First-principles data

Compound & Symmetry & Case & Theory & Result \\
\hline
HfTaMn2 & P4/mmm & - & r²SCAN & electronic density of states N(E$_{F}$) with SO coupling 0.53 per eV per atom; cohesive energy with SOC 5.06 eV per atom \\
IrBiSe & No. 198 & arsenic substituting for selenium & HSE & acceptor level (0/1-) above E$_{v}$ 0.00 eV; acceptor level (0/1-) below E$_{c}$ 1.18 eV \\